{"compound": "MoSi7C8", "space_group": "P3m1", "system": "In substituting for Si (site 4 of 7), 14.3% In", "method": "PBEsol+DMFT", "largest local d moment surviving at long times in the paramagnet [μ_B]": 0.160, "maximum equal-time d-shell moment [μ_B]": 1.740}
{"compound": "PdAg15", "space_group": "P-6m2", "system": "neutral interstitial Ag (Ag_i), 32-site supercell, μ_Ag at the Ag-rich limit", "method": "MACE-MPA-0 (machine-learned potential)", "E_form [eV]": 3.4}
{"compound": "Ti3Ir2CuGaAl2", "space_group": "Amm2", "system": "neutral Ga-on-Al antisite, 27-atom cell", "method": "LDA", "density of states within about 0.4 eV of the Fermi energy [states/eV per atom]": 0.516}
{"compound": "Ga4AlN2As3(11-20) surface", "space_group": "R3m", "system": "5.5 Å thick", "method": "BEEF-vdW", "electron affinity [eV]": 4.5}